AM05 run on trinickel silicide (Pm-3m), +2% isotropic strain within the (110) plane finished: density of electronic states g(E) within roughly 0.2 eV on either side of the Fermi level = 0.575 states/eV per atom, Fermi velocity averaged over the Fermi surface = 1.474 10⁵ m/s, total energy per atom referenced to zero strain = 12.15 meV/atom, ⟨σ∥⟩ (tension positive) = 9.242 GPa
LDA run on Y2IrNi3 (R-3m) finished: density of electronic states g(E) within roughly 0.2 eV on either side of the Fermi level = 0.924 states/eV per atom
SG4 run on Ba4Pd (Fdd2) finished: density of electronic states g(E) within roughly 0.2 eV on either side of the Fermi level = 0.879 states/eV per atom
r2SCAN run on La4RhAu2In (R-3m), P = 4.5 GPa finished: density of electronic states g(E) within roughly 0.2 eV on either side of the Fermi level = 0.601 states/eV per atom
PBEsol run on U2TlSe6 (Immm), +3.6% biaxial strain in the (001) plane, other dimensions held finished: density of electronic states g(E) within roughly 0.2 eV on either side of the Fermi level = 1.630 states/eV per atom, spin polarization near EF = 92.47 %, highest spin moment of any atom = 1.738 μB, total energy per atom referenced to zero strain = 28.33 meV/atom, ⟨σ∥⟩ (tension positive) = 4.430 GPa
HSE06 run on VWB4 (Pmmm), uniaxially strained by +2% along [100] finished: density of electronic states g(E) within roughly 0.2 eV on either side of the Fermi level = 0.306 states/eV per atom, total energy per atom referenced to zero strain = 6.073 meV/atom, tension-positive uniaxial stress = 11.60 GPa
PBEsol run on Y3RuSn3Ge2 (P-62m), uniaxially strained by -0.75% along [1-100] finished: density of electronic states g(E) within roughly 0.2 eV on either side of the Fermi level = 0.537 states/eV per atom, total energy per atom referenced to zero strain = -0.430 meV/atom, tension-positive uniaxial stress = 0.507 GPa
SG4 run on NiCu3Al (I4mm), P = 2.5 GPa finished: density of electronic states g(E) within roughly 0.2 eV on either side of the Fermi level = 0.433 states/eV per atom
HSE06 run on FeAu2Ag6 (C2/m) finished: density of electronic states g(E) within roughly 0.2 eV on either side of the Fermi level = 0.275 states/eV per atom, spin polarization near EF = -11.72 %, highest spin moment of any atom = 3.667 μB
r2SCAN+D3(BJ)-ATM run on ScTa2In4 (I4/mmm) finished: density of electronic states g(E) within roughly 0.2 eV on either side of the Fermi level = 0.429 states/eV per atom
M11-L run on hcp copper, (0001) in-plane biaxial strain of +4.5%, no out-of-plane cell relaxation finished: density of electronic states g(E) within roughly 0.2 eV on either side of the Fermi level = 0.281 states/eV per atom, Fermi velocity averaged over the Fermi surface = 11.87 10⁵ m/s
optPBE-vdW run on Nb2VSe4Te2 (P3m1) finished: density of electronic states g(E) within roughly 0.2 eV on either side of the Fermi level = 0.866 states/eV per atom, spin polarization near EF = 1.89 %, highest spin moment of any atom = 0.889 μB
MS2 run on layered perovskite Sr2RuO4 (I4/mmm), at 10 GPa finished: density of electronic states g(E) within roughly 0.2 eV on either side of the Fermi level = 0.459 states/eV per atom
PBEsol run on Ba2RuPbS6 (P4/mmm), P = 1 GPa finished: density of electronic states g(E) within roughly 0.2 eV on either side of the Fermi level = 0.559 states/eV per atom, highest spin moment of any atom = 1.714 μB
LDA run on Ta2NbB6 (R-3m) finished: density of electronic states g(E) within roughly 0.2 eV on either side of the Fermi level = 0.333 states/eV per atom
r2SCAN run on PdAl2F5 (P4/mmm) finished: density of electronic states g(E) within roughly 0.2 eV on either side of the Fermi level = 0.072 states/eV per atom
r2SCAN+D3(BJ)-ATM run on Sc2V3Rh (R-3m) finished: density of electronic states g(E) within roughly 0.2 eV on either side of the Fermi level = 1.437 states/eV per atom
rev-vdW-DF2 run on HfVS3Te (P3m1), +1.5% isotropic strain within the (0001) plane finished: density of electronic states g(E) within roughly 0.2 eV on either side of the Fermi level = 0.438 states/eV per atom, spin polarization near EF = 70.85 %, highest spin moment of any atom = 1.198 μB, total energy per atom referenced to zero strain = 3.817 meV/atom, ⟨σ∥⟩ (tension positive) = 1.889 GPa
PBEsol run on TaTiSi (P4/nmm) finished: density of electronic states g(E) within roughly 0.2 eV on either side of the Fermi level = 0.545 states/eV per atom
SOGGA run on HfNbCSn (P-3m1) finished: density of electronic states g(E) within roughly 0.2 eV on either side of the Fermi level = 0.353 states/eV per atom
N12 run on In2Ga2SeTe3 (R3m), -3.6% biaxial strain in the (0001) plane, other dimensions held (remark: doubtful) finished: density of electronic states g(E) within roughly 0.2 eV on either side of the Fermi level = 0.358 states/eV per atom
HLE17 run on VFeIrNi (Pmmm), -0.5% biaxial strain in the (001) plane (remark: doubtful) finished: density of electronic states g(E) within roughly 0.2 eV on either side of the Fermi level = 0.662 states/eV per atom, Fermi velocity averaged over the Fermi surface = 3.952 10⁵ m/s, spin polarization near EF = -53.10 %, highest spin moment of any atom = 2.835 μB
r2SCAN run on Ta3Rh3Cu4 (P3m1) finished: density of electronic states g(E) within roughly 0.2 eV on either side of the Fermi level = 1.013 states/eV per atom
LDA run on Zr3Ti3GaBi2 (P-62m) finished: density of electronic states g(E) within roughly 0.2 eV on either side of the Fermi level = 0.362 states/eV per atom